## bare (100) face of TiN, surface Ti atom (bonded to 5 N, and to N of the adsorbate; 0.2 Å above the adsorbate-free surface's top heavy atom) beside the adsorbed product of the step Zr(NEtMe)4 → Zr(NEtMe)3* + NEtMe*, coverage 0.86 per nm²
r2SCAN on r2SCAN+rVV10 geometries results
remark: the product may have lower forms
ground-state Bader charge of Ti: 1.96 e
QTAIM charge of Ti in the presence of the core hole, including the hole's charge: 1.59 e

## wurtzite GaN, cadmium on the gallium site adjacent to a missing gallium atom, net spin 2 μB at charge 0 and 3 μB at charge -1, in a metastable form at charge 0
HSE results
remark: the same atoms are lower as another defect; may be a broken-symmetry spin state; the spin is unsure; such values missed their lab check
0 K emission peak width (FWHM) for capture of a VBM hole by the -1 charge state: 0.38 eV